Computed values

compound & symmetry & case & functional & N(E) within ~0.4 eV of E$_{F}$ [states/eV per atom] \\
\hline
vanadium aluminum carbide MAX phase & - & Ag dopant on an Al site ($\mathrm{Ag_{Al}}$), sublattice concentration 1/8 & r²SCAN+SOC & 0.572 \\
Cr$_{3}$C$_{2}$ (chrome carbide) & Cmcm & Mn dopant on a Cr site ($\mathrm{Mn_{Cr}}$) (site 1 of 2), sublattice concentration 1/18 & BEEF-vdW & 0.811 \\